trigonal Co2 Ni1 Si6 in P3̄m1, As-for-Si substitution (AsSi) (next to 4 Co), 16.7% As-doped
functional: PBE
electronic DOS in a window of about ±0.4 eV centered on the Fermi energy: 0.210 states/eV per atom

orthorhombic Si4 Ta3 Ti1 in Fmmm
functional: PW91
electronic DOS in a window of about ±0.4 eV centered on the Fermi energy: 0.447 states/eV per atom

monoclinic C4 Ta4 Ti1 V1 in C2/m, Mo-for-Ta substitution (Mo_Ta) (site 1 of 2), 25% Mo-doped
functional: LAK
electronic DOS in a window of about ±0.4 eV centered on the Fermi energy: 0.356 states/eV per atom

trigonal Al4 Li5 in P3̄m1, Fe-for-Al substitution (FeAl) (next to 4 Al and 10 Li), on 1 of 16 sublattice sites
functional: PBE
electronic DOS in a window of about ±0.4 eV centered on the Fermi energy: 0.247 states/eV per atom
spin polarization around the Fermi energy: -18.32 %
net spin magnetization integrated over the cell: 2.266 μB
largest single-site spin moment (m_max): 2.422 μB

211 MAX phase Zr₂AlC, N-for-C substitution (NC), on 1 of 8 sublattice sites
functional: r2SCAN
electronic DOS in a window of about ±0.4 eV centered on the Fermi energy: 0.334 states/eV per atom

hexagonal B2 La1 Rh3 in P6/mmm, neutral vacant La site (VLa), 36-site supercell
functional: r2SCAN
electronic DOS in a window of about ±0.4 eV centered on the Fermi energy: 0.390 states/eV per atom

face-centered cubic Ni, substitutional Al (AlNi), on 1 of 27 sublattice sites
functional: PBEsol
electronic DOS in a window of about ±0.4 eV centered on the Fermi energy: 1.444 states/eV per atom
spin polarization around the Fermi energy: -60.26 %
largest single-site spin moment (m_max): 0.636 μB

C54 TiSi₂, Nb-for-Ti substitution (NbTi), 12.5% Nb-doped
functional: vdW-DF-cx
electronic DOS in a window of about ±0.4 eV centered on the Fermi energy: 0.316 states/eV per atom

LiAg7 in Fm-3m
functional: PBE
electronic DOS in a window of about ±0.4 eV centered on the Fermi energy: 0.289 states/eV per atom

cubic Ge4 Si3 Ta1 in P4̄3m
functional: LDA
remark: doubtful
electronic DOS in a window of about ±0.4 eV centered on the Fermi energy: 0.374 states/eV per atom

monoclinic C1 Ge5 Si5 Sn1 in Pm, Al-for-Si substitution (AlSi) (site 1 of 5), on 1 of 10 sublattice sites
functional: PBEsol
electronic DOS in a window of about ±0.4 eV centered on the Fermi energy: 0.117 states/eV per atom

WSiGe in Pmmn
functional: PBE
electronic DOS in a window of about ±0.4 eV centered on the Fermi energy: 0.226 states/eV per atom